r²SCAN, on the structure from HSEsol, of the electrons alone, at long wavelengths predicts that CdAlSbTe (space group No. 160) has a refractive index n (r2SCAN) of 2.982 and a birefringence Δn (r2SCAN) of 0.054.
r²SCAN, on the structure from r²SCANh, of the electrons alone, at long wavelengths predicts that spinel CdRh₂O₄ has a refractive index n (r2SCAN) of 2.728 and a birefringence Δn (r2SCAN) of 0.000.
r²SCAN, on the structure from HSEsol, of the electrons alone, at long wavelengths predicts that Ga₄SnSb₂Te (space group No. 82) has a refractive index n (r2SCAN) of 3.927 and a birefringence Δn (r2SCAN) of 0.035.
r²SCAN, on the structure from HSE06, of the electrons alone, at long wavelengths gives Dy₂TeS₂ (space group No. 71) a refractive index n (r2SCAN) of 2.484 and a birefringence Δn (r2SCAN) of 0.323.
r²SCAN, on the structure from r²SCANh, of the electrons alone, at long wavelengths gives SbAsSe₃ (space group No. 14) a refractive index n (r2SCAN) of 2.774 and a birefringence Δn (r2SCAN) of 0.657.
r²SCAN, on the structure from r²SCAN+D4, of the electrons alone, at long wavelengths gives HgP₂ (space group No. 164) a refractive index n (r2SCAN) of 4.245 and a birefringence Δn (r2SCAN) of 1.097.
r²SCAN, on the structure from HSEsol, of the electrons alone, at long wavelengths gives stannite-type silver zinc tin sulfide a refractive index n (r2SCAN) of 2.606 and a birefringence Δn (r2SCAN) of 0.068.
r²SCAN, on the structure from r²SCANh, of the electrons alone, at long wavelengths predicts that orthorhombic stannous tungstate has a refractive index n (r2SCAN) of 2.508 and a birefringence Δn (r2SCAN) of 0.246.
r²SCAN, on the structure from HSEsol, of the electrons alone, at long wavelengths predicts that AgCdAlTe3 (space group C2221) has a refractive index n (r2SCAN) of 2.750 and a birefringence Δn (r2SCAN) of 0.027.